Calculated properties

PbGeO3 in Pm-3m by DFT (r2SCAN) => hull distance 177 meV per atom, energy of cohesion 4.51 eV atom⁻¹, density 9.61 g/cm^3, energy of formation including the spin-orbit interaction -1.400 eV atom⁻¹; vs lab value: PbGeO3 (phase not stated): density = 6.54 g/cm³ (single crystal)
TlCuPu2S4 in Cmcm by r2SCAN shifted to the HSE06 gap => calculated blueshift of the absorption onset from the bandgap 0.01 eV, photon energy at which the direct absorption coefficient reaches 10 μm⁻¹ 1.70 eV, α$_{dir}$(589 nm) 6.2 per μm, ideal solar cell efficiency η (thickness L = 0.5 μm, direct absorption) 30.7 %
Pb2ZnNpS5 in Cmc21 by DFT (r2SCAN) => modulus of the Np atomic spin moment with SO coupling 2.78 Bohr magnetons, total m$_s$ (with SOC) 2.87 μB per formula unit
intermetallic LaIrZn$_2$Al in Imm2 by DFT (r2SCAN) => reflectance at 450 nm 51 %, reflectance at 550 nm 56 %, reflectance at 633 nm 63 %, reflectance at 650 nm 65 %
intermetallic La$_9$MgIn$_2$ in P4/mmm by DFT (r2SCAN) => saturation magnetic polarisation J$_s$ 0.020 T, Fermi-level spin polarization 11 %
Tl$_2$HfO$_3$ (thallium hafnium oxide) in P2$_1$/m by r2SCAN+rVV10 shifted to the HSE06 gap => calculated blueshift of the absorption onset from the bandgap 0.35 eV, photon energy at which the direct absorption coefficient reaches 10 μm⁻¹ 2.47 eV, α$_{dir}$(589 nm) 0.00 per μm, ideal solar cell efficiency η (thickness L = 0.5 μm, direct absorption) 12.0 %
MnFe$_2$CuN (manganese iron copper nitride) in P4/mmm by DFT (r2SCAN) (remark: metallic, and in good metals electrons carry most of the heat) => bulk-to-shear modulus ratio 3.04, longitudinal sound velocity v$_L$ 5.91 km/s, sound velocity v$_T$ (shear mode) 2.82 km/s, mean sound velocity v$_m$ 3.18 km/s, Θ$_D$ 422 K, glass limit of κ$_{lat}$ 1.3 W/m-K
Rb$_4$CuF$_7$ (rubidium copper fluoride) in C2/m by DFT (r2SCAN) => formation enthalpy -2.54 eV atom⁻¹